DFT results

## TiSe2 (titanium diselenide) (R3m, No. 160)
vdW-DF2 results
lowest zone-center optical phonon frequency (negative if imaginary): 58.22 cm^-1

## Mg4SSeTe2 (Amm2, No. 38)
DFT-LDA results
E_form: -1.07 eV per atom